GAM predicts that ordered Sn1.5Si1.5C4 [R3m, No. 160] (P = 3 GPa) has a DOS within ~0.4 eV of EF of 0.035 states/eV per atom. r2SCAN gives Mg4Nb2Se9 [P63/m] (remark: doubtful) an electron effective mass of 0.88 m_0. PBEsol+SOC gives Pt2Pd3Si4 [P3m1, No. 156] (P = 10 GPa) a DOS within ~0.2 eV of EF of 0.357 states/eV per atom. EAM (force field) gives ZrCoCu4 [F-43m] a lowest Γ-point phonon frequency excluding acoustic modes (imaginary reported as negative) of 61.24 cm-1.